Calculated properties

HISS gives a vacancy of C next to a vacancy of C in C (Fd-3m) (net spin 0 μB at charge +2 and 1 μB at charge +1) a mass-weighted displacement ΔQ between the charge states (+2/+1) of 0.42 amu^½ Å and a largest displacement of an atom between the charge states (+2/+1) of 0.04 Å.
HSE06 gives Si substituting for Ga near the a-SiO2/a-InGaZnO4 interface (0.7 Å into the amorphous InGaZnO4 from interface 2, at a site bonded to 4 O, Fermi level at the VBM of amorphous InGaZnO4, against Si and α-Ga) (remark: one site in one model; a hybrid's energy for a metal is a doubtful reference; not checked against measurements) a formation energy (charge +1) of -4.45 eV.
r2SCAN predicts that a Si vacancy with added 2 H near the interface of pseudomorphic Si0.5Ge0.5 on Si(001) (Si side of interface 1, d = 3.4 Å) (remark: one site in one model; not checked against measurements) has a passivation reaction energy (negative if exothermic) exchanging atoms with H2 molecules (Fermi level at mid-gap of Si0.5Ge0.5) of -1.28 eV.
HSE06 on r2SCAN geometries predicts that 4H-SiC (P63mc) with a substitutional Be concentration of 1.3×10²¹/cm³ (2.78% of Si lattice sites) (periodically repeated neutral dopants, h site coordinated by 4 C, r2SCAN lattice constants of the pristine host, site symmetry 3m, no SOC) (remark: not checked against measurements; another form is close in energy, and other methods may prefer it; its carriers are neither clearly free nor bound) has a shift on doping of the lowest level into which the conduction band edge splits (minority spin) of 0.105 eV, a spectral weight of the lowest level into which the conduction band edge splits (minority spin) of 85 %, a shift on doping of the second-lowest level into which the conduction band edge splits (minority spin) of 0.304 eV and a spectral weight of the second-lowest level into which the conduction band edge splits (minority spin) of 14 %.
harmonic transition-state theory on rev-vdW-DF2 predicts that the reaction Ru(acac)2(CO)2* → Ru(CH3C(O)CC(CH3)O)(acac)(CO)2* + H* on Al-terminated RuAl(100) precovered with 11.2 H per nm² (1.61 nm² cell, acac: acetylacetonate) (remark: this method missed its lab check on clean surfaces' barriers; the barrier may be far too high, as the path may not begin at the reactant's lowest pose; any barrier to entering the layer is left out; may be too fast, as any rise to the separated fragments isn't counted) has a log10 of the reaction probability per collision from the gas (300 °C, if the layer doesn't block it) of 0.0.
PBEsol gives Ca/W co-doped orthorhombic Pbcn HfO2 with 3.12% Ca and 3.12% W on the cation sites (relaxed lattice parameters and positions (zero stress), one Hf30CaWO64 SQS, no configurational averaging) (remark: not checked against measurements) an energy relative to the polar Pca21 phase of 51.1 meV per formula unit.
r2SCAN gives an O atom (bonded to 2 Ga and 1 Zn; 3.69 Å from the defect) at interstitial H (charge -1; as H on metal; nearest metals Zn at 1.7 Å, Zn at 1.8 Å, Zn at 2.3 Å, Zn at 2.4 Å and Zn at 2.7 Å) in amorphous Ga-Zn oxide (Ga:Zn = 1:1) (remark: not checked against measurements; a learned potential made the glass; usually not the lowest form at this charge; includes a lasting rearrangement of the glass; without the cell's charged background, about 0.2 eV higher per unit of positive charge; with the core hole its sign may differ) an initial-state O 1s binding-energy shift (relative to its element's mean in the defect-free film) of -0.22 eV and an initial-state O 1s binding-energy shift (relative to the same atom without the defect) of 0.09 eV.
HSE06 ΔSCF on r2SCAN geometries gives an O atom (neighbours In at 2.11 Å (which has 6 O), In at 2.11 Å (4 O), In at 2.12 Å (5 O), In at 2.44 Å (6 O); 2.63 Å from the defect) at interstitial H (charge -1; as H on metal; nearest metals In at 1.8 Å, In at 1.9 Å, In at 3.0 Å, In at 3.4 Å and Zn at 3.7 Å) in amorphous indium-zinc oxide (2:1 In:Zn) (remark: not checked against measurements; a learned potential made the glass; usually not the lowest form at this charge; includes a lasting rearrangement of the glass; without the cell's charged background, about 0.2 eV higher per unit of positive charge) a core-level O 1s binding-energy shift (relative to its element's mean in the defect-free film) of 0.12 eV.
HSE06 gives a P–Fe defect pair (P_N–Fe_Ga) in GaN (gallium mononitride) (charge 0, spin 5/2, about C3v symmetry, nucleus: Ga with 4 N at 1.96 to 1.97 Å, 5.54 Å from the atom with the most spin) (remark: the isotropic part lacks core polarization) an isotropic ⁶⁹Ga hyperfine coupling a of -2.55 MHz and an axial ⁶⁹Ga hyperfine coupling b (A∥ = a + 2b) of 0.14 MHz.
LDA on r2SCAN+rVV10 geometries gives a polar o-phase (Pca21) Hf0.5Zr0.5O2 (001) layer between two grounded Si-terminated WSi2 (001) contacts (8 cation planes thick, ordered alloy, tetragonal WSi2 strained to fit the film, abrupt single-domain model, polarization counted from cubic fluorite) (remark: not checked against measurements) an out-of-plane electric field in the film (negative if it opposes the polarization) of 4.8 MV/cm.
r2SCAN molecular dynamics gives a knocked-on silicon atom in SiO2 (silicon(IV) oxide) (α-quartz lattice, CN = 4 (O), N_atoms = 180, T = 0 K, angle of recoil to [0001] ≈ 3°, to an outward bond vector = 42°, impact parameter b = 0.9 Å for O at 4.3 Å along the recoil direction) (remark: this method missed its lab check in oxides; a lower window of damage may have been missed; from the kinematics of one head-on collision with a free atom) a minimum Xe ion energy to give the threshold recoil (for any lasting damage) of 77.2 eV and a minimum electron energy to give the threshold recoil (for any lasting damage) of 409 keV.
r2SCAN molecular dynamics predicts that a knocked-on molybdenum atom in MoS2 (moly disulfide) (2H stacking, CN = 6 (S), N = 150 atoms, T = 0 K, lattice from r2SCAN+rVV10, recoil tilted ~3° from [-1010], 38° from the vector to a bonded atom, impact parameter b = 1.5 Å for the S 1.9 Å downrange, E_PKA = 42.8 eV, single run) has a distance of the struck atom from its site (at 69.65 fs) of 2.86 Å, a distance of the struck atom from its site (at 102.13 fs) of 3.42 Å, a distance of the struck atom from its site (at 153.04 fs) of 3.68 Å, a distance of the struck atom from its site (at 228.46 fs) of 3.60 Å, a distance of the struck atom from its site (at 340.56 fs) of 3.21 Å and a distance of the struck atom from its site (at 512.82 fs) of 3.03 Å.
PBEsol gives a substitutional Nb atom (Nb_Co) in face-centered cubic cobalt metal (remark: the same calculation in RPBE missed its lab check) a relaxation volume of 5.0 Å³, a slope of the formation energy with tensile biaxial strain in the (111) plane of -109 meV/% and a slope of the formation energy with tensile strain under uniaxial stress along [100] of -20 meV/%.
G0W0@ωB97X-D3(BJ)//ωB97X-D3(BJ) gives gaseous PdI2 (name: palladium diiodide) (remark: not checked against measurements) a binding energy of occupied level 7 (counted from the highest, with levels of like energy grouped) of 11.8 eV, a binding energy of occupied level 8 (counted from the highest, with levels of like energy grouped) of 12.0 eV, a binding energy of occupied level 9 (counted from the highest, with levels of like energy grouped) of 12.3 eV, a binding energy of occupied level 10 (counted from the highest, with levels of like energy grouped) of 20.6 eV and a binding energy of occupied level 11 (counted from the highest, with levels of like energy grouped) of 21.4 eV.
RPBE on rescaled rev-vdW-DF2 geometries gives the Zr_Cu defect 4.1 Å below the Cu(111) surface (remark: the same calculation in rev-vdW-DF2 missed its lab check on pure metals) a substitution energy (Zr taken from solid Zr, Cu returned to solid Cu) of 0.43 eV.
r2SCAN gives an In atom (with a share of the trapped electrons; neighbours O at 2.16, 2.29, 2.31, 2.32 and 2.43 Å; nearest metal In at 2.92 Å; 1.91 Å from the defect) at an O vacancy holding one H (charge -1; as H on metal; the missing O was bonded to 4 In; nearest metals In at 1.8 Å, In at 1.9 Å, In at 2.1 Å, In at 2.8 Å and Ga at 3.7 Å) in amorphous oxide with a metal composition of In:Ga:Zn = 5:1:3 (remark: such values missed their lab check, which had only other elements; a learned potential made the glass; it may ionize in a larger cell; metals trap two of the electrons, and in HSE06 such forms are almost never as stable as charge +1) a quadrupole coupling C_Q of ¹¹⁵In of 202 MHz and a field-gradient asymmetry η of 0.78.
HSE06-D3(BJ)//r2SCAN+rVV10 gives the reaction N-SiH2Cl* + N → N-SiHCl* + NH (hydrogen abstraction by a radical; following N-H* + SiH2Cl2 → N-SiH2Cl* + HCl; the grafted Si is bonded to one NH of the surface) on β-phase Si3N4(0001) at coverages of 6.0 NH2 nm⁻² and 6.0 NH nm⁻² (1.50 nm² supercell) (remark: not checked against measurements) a reaction energy (from the separated reactants to the separated products) of 0.26 eV, a reaction energy (from the separated reactants to the adsorbed products, before desorption) of 0.07 eV and a desorption energy of the gaseous product of 0.19 eV.
r2SCAN+rVV10 gives polar orthorhombic (Pca21) ZrO2 with Al on 6.25% of the cation sites and Cl on 3.12% of the anion sites (stress-free, one quasi-random Zr30Al2O62Cl2 cell, single domain, axis 1 the long one and 3 along the polarization as counted from fluorite) (remark: not checked against measurements; uncertain, as one strain is very soft) a piezoelectric constant d33 of -2.9 pm/V, a piezoelectric constant d31 of -7.0 pm/V, a piezoelectric constant d32 of -3.5 pm/V, a piezoelectric constant d15 of -7.0 pm/V and a piezoelectric constant d24 of 6.7 pm/V.
HSE06 on r2SCAN geometries predicts that a Ga atom (bonded to 4 O; 2.28 Å from the defect) at an O vacancy (charge +2; the missing O was bonded to 3 Ga; nearest metals Ga at 1.7 Å, Ga at 2.3 Å, Ga at 2.3 Å, Ga at 3.4 Å and Ga at 3.6 Å) in amorphous oxide with a metal composition of In:Ga:Zn = 1:4:1 (remark: such values missed their lab check; a learned potential made the glass) has a quadrupole coupling C_Q of ⁷¹Ga of 29.2 MHz.
r2SCAN ΔSCF predicts that an O atom (of a hydroxyl; neighbours Ga at 1.84 Å (which has 4 O), In at 2.15 Å (6 O); H at 0.987 Å; 0.99 Å from the defect) at interstitial H (charge +1; as a hydroxyl; nearest metals Ga at 2.2 Å, Ga at 2.5 Å, In at 2.6 Å, Ga at 2.8 Å and Ga at 3.0 Å) in amorphous indium-gallium oxide (1:5 In:Ga) (remark: a learned potential made the glass; without the cell's charged background, about 0.2 eV higher per unit of positive charge) has a core-level O 1s binding-energy shift (relative to its element's mean in the defect-free film) of 1.40 eV.
r2SCAN+rVV10 gives a surface O atom (bonded to 4 La; 1.0 Å below the adsorbate-free surface's top heavy atom) beside reacted acetylacetone (enol) (split into C5H7O2 (on La) and H (on O)) on bare h-La2O3(0001) (θ = 0.83 nm⁻²) (remark: other products may be lower) a shortest bond length O-La of 2.34 Å and a longest bond length O-La of 2.57 Å.
r2SCAN+rVV10 gives the reaction OH(surface) + HF(g) → F(surface) + H2O(g) on Ge(100)-(2×1) with one OH and one H on each dimer, all OH on the same side of the dimer row, after replacing 0.8 OH per nm² by F (1.28 nm² surface cell) (remark: this method missed its lab check on metals) a mean reaction energy (from zero up to this coverage) of -0.29 eV.
r2SCAN ΔSCF on r2SCAN+rVV10 geometries predicts that a C atom (bonded to 2 H, N and C; one of 3 alike) of intact adsorbed NEt3 on OH-terminated anatase TiO2(001) (4.7 terminal OH nm⁻²) (θ = 0.78 nm⁻²) (remark: the real surface's full reconstruction is left out; at best metastable, as a reacted form is lower) has a core-level C 1s binding energy (from the vacuum level of the adsorbate-free surface, calibrated to one measured line) of 290.80 eV.
r2SCAN+rVV10 predicts that t-phase (P42/nmc) HfO2 with Sr dopants on 3.12% of cation sites and both compensating (1.56%) and uncompensated (1.56%) vacancies on the O sublattice (relaxed lattice parameters and positions (zero stress), one Hf31SrO62 SQS, no configurational averaging) (remark: this method missed its lab check; the tetragonal cell is distorted, and is tetragonal only on average) has an energy relative to the polar Pca21 phase of 45.2 meV per formula unit.
harmonic transition-state theory on RPBE//rev-vdW-DF2 predicts that Si2H6* → SiH3SiH2* + H* on the Ni-terminated (100) surface of δ-Ni2Si (b < a < c setting) with 5.7 CO/nm² preadsorbed (surface cell area 1.05 nm²) has a log10 of the reaction probability per collision from the gas (300 °C, if the layer doesn't block it) of -5.2.
HSE06 gives a Li–Y defect pair (Li_i–Y_Hf) in m-hafnium(IV) oxide (charge -1, spin 1/2, about C1 symmetry, nucleus: Y with 7 O at 2.16 to 2.33 Å, part of the defect, 3.51 Å from the atom with the most spin) (remark: hardly checked against measurements for such a metal; this charge is never the stable one; the isotropic part lacks core polarization) a principal ⁸⁹Y hyperfine value (smallest in size) of -0.05 MHz, a principal ⁸⁹Y hyperfine value (middle in size) of 0.18 MHz and a principal ⁸⁹Y hyperfine value (largest in size) of 0.22 MHz.
RPBE//rev-vdW-DF2 predicts that HCOO on CH2CHCH2/Ir(211) at a precoverage of 1.8 CH2CHCH2/nm² (surface cell area 1.09 nm²) (remark: the same calculation in rev-vdW-DF2 missed its lab check on clean surfaces) has a formation energy (against H2O(g), CH4(g) and H2(g)) of 1.40 eV and a change in adsorption energy from the clean surface (positive if weaker) of 0.22 eV.
transition-state theory on PBEsol with r2SCAN+rVV10's prefactor predicts that an O adatom on Re(0001) (remark: the same calculation in r2SCAN+rVV10 missed its lab check on barriers) has a rate per path of hopping in the easiest direction (25 °C) of 0.015 s⁻¹, a rate per path of hopping in the easiest direction (100 °C) of 14 s⁻¹, a rate per path of hopping in the easiest direction (250 °C) of 36000 s⁻¹ and a rate per path of hopping in the easiest direction (400 °C) of 2.8e+06 s⁻¹.
HSE06 predicts that a Li–Pt defect pair (Li_i–Pt_Si) in Si (elemental silicon) (most stable configuration of each charge state) (remark: the spin is unsure) has a transition level above the valence band top at a hydrostatic volume change of -1.5% (0/-1) of 0.925 eV, a transition level above the valence band top at a hydrostatic volume change of +1.5% (0/-1) of 0.916 eV, a transition level above the valence band top at -1% strain under uniaxial stress along [110] in the most favourable orientation (0/-1) of 0.883 eV and a transition level above the valence band top at +1% strain under uniaxial stress along [110] in the most favourable orientation (0/-1) of 0.910 eV.
HSE06 ΔSCF on r2SCAN+rVV10 geometries predicts that a Cl atom (bonded to Si; accepting an H bond from O; one of 2 alike) of intact adsorbed SiCl4 on AlN(0001) with three OH and one H2O per four outermost Al atoms, one on each (θ = 1.00 nm⁻²) (remark: not checked against measurements; the slab has an unscreened polarization field; the surface is metastable, as it has a lower form; partly dissociated, with a bond stretched by over 18%; a bond of the surface opens) has a core-level Cl 2p3/2 binding-energy shift (relative to Cl bonded to Si in gaseous SiCl4) of -2.53 eV.
harmonic transition-state theory on rev-vdW-DF2 predicts that the reaction SiH(CH3)3* → Si(CH3)3* + H* on Mo(110) precovered with 5.3 I per nm² (1.12 nm² cell) (remark: this method missed its lab check on clean surfaces' barriers; may be too fast, as any rise to the separated fragments isn't counted) has a log10 of the forward rate constant in s⁻¹ (200 °C) of 4.9, a log10 of the forward rate constant in s⁻¹ (300 °C) of 5.9 and a log10 of the forward rate constant in s⁻¹ (400 °C) of 6.6.
HSE06 gives N on S's site in 2H-WS2 (P63/mmc) (2H polytype, at the measured lattice, charge -1, C3v symmetry) a mean distance from N to 3 W neighbours (for the defect's N) of 2.016 Å.